First-principles data

- Li₂TaNbO₆ (R3̄), +2.4% equibiaxial strain in (0001): GLLB-SC calculated E_gap 5.21 eV
- hcp Mg (P63/mmc): LDA+SOC calculated E_gap 0.00 eV; vs lab value: band gap = 0 eV (hex, a metal, no gap)